Calculated properties

PBEsol predicts that trigonal Al$_3$N$_4$Sc (#156) has a lattice constant a of 3.199 Å, a lattice constant c of 10.25 Å, a density of 3.325 g/cm³, a mean distance to the nearest neighbour of 1.916 Å, a shortest distance from Al to its first shell of neighbours of 1.888 Å and a longest distance from Al to its first shell of neighbours of 1.930 Å.
PBE+U gives hexagonal Ba$_3$Ir$_2$MnO$_9$ (#194) a lattice constant a of 5.851 Å and a lattice constant c of 14.47 Å.
PBE predicts that rhombohedral GeSi$_4$ (#160) (+1% uniaxial deformation along [0001]) has a lattice constant a of 3.897 Å, a lattice constant c of 48.24 Å, a density of 2.905 g/cm³, a mean distance to the nearest neighbour of 2.385 Å, a shortest distance from Ge to its first shell of neighbours of 2.404 Å and a longest distance from Ge to its first shell of neighbours of 2.440 Å.
PBEsol gives rhombohedral GaLu$_2$Pt$_8$Sb (#160) (at 5 GPa) a lattice constant a of 5.244 Å, a lattice constant c of 25.88 Å, a density of 16.99 g/cm³, a mean distance to the nearest neighbour of 2.712 Å, a shortest distance from Ga to its first shell of neighbours of 2.758 Å and a longest distance from Ga to its first shell of neighbours of 2.758 Å.
PBE predicts that cubic In$_3$NaP$_4$Sr (#215) has a lattice constant a of 6.345 Å, a density of 3.763 g/cm³ and a mean distance to the nearest neighbour of 2.682 Å.
r²SCAN predicts that monoclinic RhRu$_2$ (#15) (-1.2% uniaxial deformation along [001]) has a lattice constant a of 8.108 Å, a lattice constant b of 4.702 Å, a lattice constant c of 5.015 Å, a density of 12.47 g/cm³, a mean distance to the nearest neighbour of 2.627 Å and a shortest distance from Ru to its first shell of neighbours of 2.626 Å.
PBEsol predicts that NaSrHfBiO6 (F-43m) has a lattice constant a of 8.219 Å, a density of 7.107 g/cm³ and a mean distance to the nearest neighbour of 2.214 Å.
PBEsol gives orthorhombic NbSi$_6$W$_2$ (#69) (+1% uniaxial deformation along [001]) a lattice constant a of 4.552 Å, a lattice constant b of 7.913 Å, a lattice constant c of 13.80 Å, a density of 8.405 g/cm³, a mean distance to the nearest neighbour of 2.626 Å and a shortest distance from W to its first shell of neighbours of 2.627 Å.
PBE predicts that orthorhombic Fe$_2$In$_2$Tb$_5$Zn$_2$ (#55) has a lattice constant a of 7.641 Å, a lattice constant b of 17.79 Å and a lattice constant c of 3.658 Å.
PBE predicts that β-AlGaO$_3$ (-3% uniaxial deformation along [010]) has a lattice constant a of 12.47 Å, a lattice constant b of 2.936 Å, a lattice constant c of 5.762 Å, a density of 4.676 g/cm³, a mean distance to the nearest neighbour of 1.811 Å and a shortest distance from Ga to its first shell of neighbours of 1.937 Å.
PBEsol predicts that orthorhombic Ge$_2$TiZr (#59) has a lattice constant a of 3.785 Å, a lattice constant b of 7.460 Å, a lattice constant c of 4.871 Å, a density of 6.867 g/cm³ and a mean distance to the nearest neighbour of 2.644 Å.
PBEsol gives trigonal AgAl$_3$Cu (#156) (under biaxial strain of -1.6% in the (0001) plane) a lattice constant a of 4.162 Å, a lattice constant c of 15.71 Å, a density of 5.337 g/cm³, a mean distance to the nearest neighbour of 2.506 Å, a shortest distance from Al to its first shell of neighbours of 2.447 Å and a longest distance from Al to its first shell of neighbours of 3.208 Å.
Experimentally, unstrained C2GeTi3 (P63/mmc) has a = 3.07, c = 17.76 Å and a density of 5.55 g/cm³ (theoretical density from lattice parameters). PBEsol predicts that 312 MAX phase C$_2$GeTi$_3$ (under biaxial strain of -0.8% in the (0001) plane) has a lattice constant a of 3.043 Å, a lattice constant c of 17.80 Å, a density of 5.592 g/cm³, a mean distance to the nearest neighbour of 2.195 Å, a shortest distance from Ge to its first shell of neighbours of 2.726 Å and a longest distance from Ge to its first shell of neighbours of 3.043 Å.
PBE+D3(BJ) gives monoclinic As$_2$SeTe$_2$ (#12) a lattice constant a of 14.35 Å, a lattice constant b of 3.940 Å, a lattice constant c of 9.084 Å, a density of 6.293 g/cm³, a mean distance to the nearest neighbour of 2.622 Å and a β of the conventional cell of 95.72 °.
PBE gives Zr6GaSn (P-6m2) (-1% biaxial strain in the (0001) plane) a lattice constant a of 6.162 Å, a lattice constant c of 5.164 Å, a density of 7.193 g/cm³, a mean distance to the nearest neighbour of 3.047 Å, a shortest distance from Ga to its first shell of neighbours of 3.081 Å and a longest distance from Ga to its first shell of neighbours of 3.117 Å.
PBE predicts that hexagonal C$_6$Co$_4$Lu$_5$Ni$_{15}$ (#191) has a lattice constant a of 4.942 Å and a lattice constant c of 16.52 Å.
PBE predicts that orthorhombic PdSi$_2$Ti (#31) (+1% uniaxial deformation along [100]) has a lattice constant a of 3.955 Å, a lattice constant b of 5.823 Å, a lattice constant c of 5.076 Å, a density of 5.979 g/cm³, a mean distance to the nearest neighbour of 2.556 Å and a shortest distance from Ti to its first shell of neighbours of 2.610 Å.
PBEsol gives orthorhombic HfNTi (#65) a lattice constant a of 6.957 Å, a lattice constant b of 7.474 Å, a lattice constant c of 3.119 Å, a density of 9.844 g/cm³, a mean distance to the nearest neighbour of 2.119 Å and a shortest distance from Ti to its first shell of neighbours of 2.085 Å.
PBE+U predicts that rhombohedral Li$_2$O$_8$SbV$_3$ (#166) has a lattice constant a of 6.033 Å and a lattice constant c of 15.18 Å.
PBEsol gives orthorhombic CoMn$_2$NiP$_2$ (#31) (under biaxial strain of +4.5% in the (001) plane) a lattice constant a of 3.566 Å, a lattice constant b of 6.035 Å, a lattice constant c of 6.425 Å, a density of 6.953 g/cm³, a mean distance to the nearest neighbour of 2.215 Å and a shortest distance from Co to its first shell of neighbours of 2.149 Å.
PBE predicts that Pt3Se4Te2 (C2/m) (at 1.5 GPa) has a lattice constant a of 6.731 Å, a lattice constant b of 11.65 Å, a lattice constant c of 5.119 Å, a density of 9.564 g/cm³, a mean distance to the nearest neighbour of 2.580 Å and a shortest distance from Pt to its first shell of neighbours of 2.553 Å.
PBEsol gives trigonal AsIn$_2$P (#156) a lattice constant a of 4.222 Å, a lattice constant c of 13.87 Å, a density of 5.204 g/cm³ and a mean distance to the nearest neighbour of 2.577 Å.
PBEsol gives tetragonal N$_5$Sc$_4$Y (#87) (under biaxial strain of -1% in the (110) plane) a lattice constant a of 7.173 Å, a lattice constant c of 4.521 Å, a density of 4.837 g/cm³, a mean distance to the nearest neighbour of 2.203 Å, a shortest distance from Sc to its first shell of neighbours of 2.180 Å and a longest distance from Sc to its first shell of neighbours of 2.295 Å.
PBE gives CuAu-I ordered InGaAs2 (P-4m2) a lattice constant a of 4.212 Å, a lattice constant c of 5.994 Å, a density of 5.222 g/cm³ and a mean distance to the nearest neighbour of 2.553 Å.